Simulation summary

| Crystal | System | Theory | Remark | Quadrupole coupling constant C_Q(²⁷Al) [MHz] | η_EFG | Spin density integrated over the atom's Voronoi cell [electrons] | s-orbital spin population in the atom's PAW sphere [electrons] | net p-electron spin within the atom's projector augmented-wave sphere [electrons] | d-projected spin magnetization within the atom's PAW sphere [electrons] |
|---|---|---|---|---|---|---|---|---|---|
| wurtzite AlN | palladium on the aluminum site (Pd_Al), charge -1, spin 1, about Cs symmetry, nucleus: Al with 4 N at 1.89 to 1.91 Å, 4.94 Å from the atom with the most spin | HSE06 | - | 1.41 | 0.07 | 0.005 | 0.001 | 0.002 | 0.001 |
| α-Al2O3 | nickel interstitial (Ni_i), charge -1, spin 1/2, about C1 symmetry, nucleus: Al with 6 O at 1.91 to 2.01 Å and 1 Ni at 2.22 Å, 2.22 Å from the atom with the most spin | HSE06 | this charge is never the stable one | -6.58 | 0.22 | 0.050 | 0.017 | 0.013 | 0.006 |